gas-phase TaH2F3···BH3 adduct formed prior to ligand exchange to TaH3F2 and BH2F, 2S+1 = 1 by ωB97X-D3(BJ) -> Ta-F internuclear distance for the bond broken in going from reactants to products 1.87 Å, MBO(Ta–F) for the bond broken during the reaction 1.06, B-H internuclear distance for the bond broken in going from reactants to products 1.26 Å, MBO(B–H) for the bond broken during the reaction 0.64, Ta–H distance (bond formed in the reaction) 2.06 Å, Ta-H MBO (bond formed on reaction) 0.32
amorphous SiO2 with 4.1 OH per nm², band of the C-C stretch of CH3 bonded to C (mixed with the N-C stretch of CH3 bonded to N; the higher in wavenumber of 2 such; 2 modes per cell) at the reacting site before the step O-H* + (O)2Hf(NEtMe)2* → (O)3Hf(NEtMe)* + HNEtMe (earlier: Hf(NEtMe)4 binds at O-H and loses NEtMe as HNEtMe, then the grafted group loses NEtMe as HNEtMe to another O-H), 1.5 nm² cell by r²SCAN+rVV10 (remark: such values missed their lab check in r2SCAN+rVV10; one small patch, and a learned potential made the glass) -> lowest harmonic frequency in the band 1055 1/cm, harmonic frequency ω of the band's highest-frequency mode 1072 1/cm
aqueous oxidation of the Si-B bond of SiH2(OH)-BH3⁻ (a cluster model of boron-doped silicon) by peracetic acid with HF, +3 explicit H2O, [preassociated etchant] = 1 M, one-step oxidation by ωB97M-V/SMD//B3LYP-D4 (remark: this method missed its lab check) -> reactant-complex free energy at 25 °C, referenced to the free reactants 15.8 kJ mol⁻¹, Gibbs free energy of the transition state (Si–O and B–O formation, Si–B and O–O cleavage) relative to the separated reactants at 25 °C 99.3 kJ mol⁻¹, ΔG_PC relative to isolated reactants (T = 25 °C) -477.7 kJ mol⁻¹
a-InGaO (In:Ga = 2:1), O atom (bonded to 3 In and 1 Ga; 2.89 Å from the defect) at interstitial H (charge +1; as a hydroxyl; nearest metals Ga at 2.6 Å, In at 2.7 Å, In at 2.8 Å, In at 2.8 Å and Ga at 3.1 Å) by r2SCAN (remark: such values missed their lab check; a learned potential made the glass; the sign means little, as η is near 1) -> ¹⁷O quadrupolar coupling constant C_Q -2.35 MHz, EFG asymmetry parameter η 0.99
TiSi2O6 with an amorphous structure, one N2 molecule by transition-state theory on r²SCAN+rVV10 (remark: not checked against measurements; a learned potential made the glass; uncertain by an order of magnitude or more; a real film may be far more permeable) -> log10 permeability in mol/(m s Pa) at 25 °C (dilute-gas limit, median of 5 cells) -33.8, log10 permeability in mol/(m s Pa) at 200 °C (dilute-gas limit, median of 5 cells) -27.0, log10 permeability in mol/(m s Pa) at 400 °C (dilute-gas limit, median of 5 cells) -23.5, log10 permeability in mol/(m s Pa) at 900 °C (dilute-gas limit, median of 5 cells) -19.8
reaction RhF5* → RhF4* + F* on Si-terminated MnP-type RhSi(011) (axes b < a < c) precovered with 7.6 F per nm², 1.58 nm² surface supercell by RPBE//rev-vdW-DF2 (remark: the surface itself rearranges; the layer rearranges into a higher form than its reference, and a lower one may exist; the search may have missed a lower arrangement of the layer; the clean surface's value is doubtful) -> transition-state destabilization relative to the clean surface, both energies referenced to the gas (positive = less stable) 2.86 eV
4H-SiC(0001), with one OH on each top Si atom, ordered monolayer of the aminosilane C12H29NSi (O-H* + R-SiMe2(NMe2) → O-SiMe2R* + HNMe2, R = octyl), 1-molecule cell, 2.04 molecules/nm² by rev-vdW-DF2 (remark: this kind of calculation missed its lab check; on the hexagonally stacked one of this polytype's two terraces) -> coating thickness t (highest atom of the surface before coating to highest atom of the monolayer, H ignored) 7.0 Å
cubic NiSi2 (space group Fm-3m, cubic), Ir diffusion via vacancies, starting from Ir_Si + V_Si, lowest-energy pair with Ir moved to the Ni site by RPBE on r²SCAN geometries (remark: not checked against measurements; may not be converged with the cell's size; the host rearranges differently round the pair and the lone vacancy) -> solute–vacancy binding energy (positive = attractive) 0.11 eV